Li2GeSe3 (Cc, no. 9); ensemble Monte Carlo (on r²SCAN's valleys corrected by HSE06) (remark: with couplings borrowed from higher states); electron drift velocity vd at E = 100 kV/cm: 0.21 10⁷ cm/s